IrO2 (iridium oxide) (space group P4_2/mnm), interstitial sulfur atom, S takes a site of O and pushes that atom out, under 1 bar of S2, if no compound forms by PBEsol on rescaled r2SCAN geometries (remark: not checked against measurements) => log10 of the solubility in S atoms per host atom (100 °C) -50.7, log10 of the solubility in S atoms per host atom (400 °C) -30.6, log10 of the solubility in S atoms per host atom (800 °C) -21.2